Calculated properties

r2SCAN gives PbHfSi2O7 [C2] a distance to the next valence band of 0.84 eV.
r2SCAN+rVV10 gives BaHoAgSe2S [Cmcm] a distance to the next valence band of 0.06 eV.
r2SCAN+rVV10 gives InGeF3 [P21/m] a distance to the next valence band of 0.00 eV.
r2SCAN gives NaCdVO4 [Cmcm] a distance to the next valence band of 0.05 eV.
r2SCAN predicts that TlYZnS3 [Cmcm] has a distance to the next valence band of 0.41 eV.
r2SCAN predicts that Ca6ZrS8 [Fm-3m] has a distance to the next valence band of 0.00 eV.
r2SCAN predicts that Pb4LaSb3O13 [R3m] has a distance to the next valence band of 0.03 eV.
r2SCAN predicts that SrIr2As2 [P3_221] has a distance to the next valence band of 0.29 eV.
r2SCAN gives CdGa2O4 spinel a distance to the next valence band of 0.00 eV.
r2SCAN predicts that Pb3Zn3WO6(PO4)2 [P321] has a distance to the next valence band of 0.00 eV.
r2SCAN+rVV10 gives Rb2LaPmSe4 [P2/m] a distance to the next valence band of 0.00 eV.
r2SCAN+rVV10 gives C32H36N2O4S2 [P-1] a distance to the next valence band of 0.86 eV.
r2SCAN gives TlCd2F5 [Cmcm] a distance to the next valence band of 0.00 eV.
r2SCAN predicts that SrWO4 [Cmc21] has a distance to the next valence band of 0.00 eV.
r2SCAN+rVV10 predicts that Tl3Ba2PaS6 [C2/m] has a distance to the next valence band of 0.11 eV.
r2SCAN gives Rh2S3 [R-3c] a distance to the next valence band of 0.18 eV.
r2SCAN+rVV10 gives monoclinic dimethylarsinic acid (C2H7AsO2) a distance to the next valence band of 0.00 eV.
r2SCAN gives MgIrTlH6 [P312] a distance to the next valence band of 0.56 eV.
r2SCAN predicts that Y4N2SeS2 [C2/m] has a distance to the next valence band of 0.74 eV.
r2SCAN+rVV10 gives Cs4SrSn3Se9 [R3] a distance to the next valence band of 0.05 eV.
r2SCAN predicts that NaTlCdF6 [P42nm] has a distance to the next valence band of 0.00 eV.
r2SCAN predicts that Ca3N2 [R-3c] has a distance to the next valence band of 0.03 eV.
r2SCAN predicts that La2Ta2O7F2 [C2/m] has a distance to the next valence band of 0.15 eV.
r2SCAN predicts that X2-Sc2SiO5 has a distance to the next valence band of 0.06 eV.
r2SCAN gives BaAl4O7 [Pmn2_1] a distance to the next valence band of 0.00 eV.
r2SCAN+rVV10 predicts that Tl2Ba(SeO3)2 [R-3m] has a distance to the next valence band of 0.16 eV.
r2SCAN+rVV10 predicts that C44H24N4 [P-1] has a distance to the next valence band of 0.27 eV.
r2SCAN predicts that Sr2GaO3Cl [P4/nmm] has a distance to the next valence band of 0.00 eV.
r2SCAN predicts that Na2IrH5 [Pnma] has a distance to the next valence band of 0.00 eV.
r2SCAN+rVV10 predicts that N2H4·H2O [P3121] has a distance to the next valence band of 0.11 eV.
r2SCAN+rVV10 predicts that RaPb4Se5 [Immm] has a distance to the next valence band of 0.38 eV.
r2SCAN+rVV10 predicts that RaPb3Br8 [Pm-3m] has a distance to the next valence band of 0.00 eV.